DFT results

Q: What does PBEsol give for BeCu2I4 (#121)?
A: The hole mass (harmonic mean over directions) is 0.584 m_e, the shear modulus (Hill average) is 14.74 GPa, the Young's modulus (Hill average) is 37.55 GPa, the elastic constant C11 is 39.81 GPa and the elastic constant C12 is 17.30 GPa.